At the DFT (LDA) level, InCuSeS in Pmm2 (1 + 1 superlattice) shows an energy of formation of -0.5 eV per atom.
At the PBEsol+D3(BJ) level, Ba$_{2}$H$_{2}$O$_{2}$BrCl in P3m1 (2 + 2 superlattice) shows an energy of formation of -2.3 eV per atom.
At the DFT (LDA) level, TiCo2Pt in P4/mmm (remark: doubtful) shows an energy of formation of -0.6 eV per atom.
At the DFT-PBEsol level, Al$_{2}$Ni$_{4}$IrRuC in P4mm (1 + 1 superlattice) shows an energy of formation of -0.3 eV per atom.
According to r²SCAN+SOC, CuIrTi$_{4}$ in P4/mmm has an energy of formation of -0.4 eV per atom.
At the SevenNet-0 (machine-learned potential) level, InTlNb$_{6}$ in P-4m2 (2 + 2 superlattice) shows an energy of formation of 0.1 eV per atom.
According to DFT-r2SCAN, CuAg in R-3m has an energy of formation of 0.1 eV per atom.
At the RPA@r²SCAN level, rutile NbO2 in P42/mnm shows an energy of formation of -2.6 eV per atom. As measured, it has a formation enthalpy of -797 kJ/mol (rutile type).
At the DFT-r2SCAN level, LaCa$_{2}$GeN in P4/mmm shows an energy of formation of -1.1 eV per atom.
According to RPA@r²SCAN, Hf$_{2}$CSe in R3m has an energy of formation of -1.3 eV per atom.
According to DFT-PBEsol, Zn$_{4}$S$_{2}$SeTe in I-4 has an energy of formation of -0.6 eV per atom.
At the DFT-r2SCAN level, AuAgCe$_{2}$Ge$_{2}$ in P3m1 (1 + 1 superlattice) (remark: doubtful: it includes the strain energy of another functional's geometry) shows an energy of formation of -0.7 eV per atom.